Simulation summary

Compound, Symmetry, Functional, Result
tetragonal Al₂Ir₂Sc, P4/mbm, r²SCAN, m(Sc) 0.22 μB
monoclinic CuPdSr₂, P2₁/m, r²SCAN, magnitude of the Cu quadrupole coupling constant 22.2 MHz; maximum copper nuclear quadrupole resonance (NQR) frequency 12.1 MHz